Within r²SCAN, Zr₄Zn₁₂H (space group C2/m) is found to have a cell volume per atom of 15.2 Å³ per atom. Within r²SCAN+rVV10, MgAl₂Se₄ (space group R3̄m) is found to have a cell volume per atom of 24.0 Å³ per atom. Zr₄Ni₂O (space group Fd3̄m) was studied in r²SCAN, where its cell volume per atom equals 16.2 Å³ per atom. Within r²SCAN+rVV10, Li₃B₁₃N₁₃ (space group Pm) is found to have a cell volume per atom of 8.9 Å³ per atom. Within r²SCAN, ZrAu2 (space group I4/mmm) (no spin) is found to have a cell volume per atom of 18.7 Å³ per atom. Within HSE, CuGe₇V₈O₃₂ (space group Cm) is found to have a cell volume per atom of 9.6 Å³ per atom. Sn₁₄Te₁₃S (space group R3) was studied in HSEsol, where its cell volume per atom equals 31.0 Å³ per atom. Within r²SCAN, Hf4Zr2Sn3N4 (space group Pmm2) is found to have a cell volume per atom of 15.9 Å³ per atom. Within r²SCAN, orthorhombic Sm₂TiO₅ is found to have a cell volume per atom of 14.2 Å³ per atom. Ir₃Cd₂P (space group P4₁32) was studied in r²SCAN, where its cell volume per atom equals 15.7 Å³ per atom. Within r²SCAN, Zr₃₅N₃₆ (space group P6̄m2) is found to have a cell volume per atom of 12.2 Å³ per atom. Within r²SCAN+rVV10, CsAgZn12Al2 (space group P-62m) is found to have a cell volume per atom of 18.2 Å³ per atom.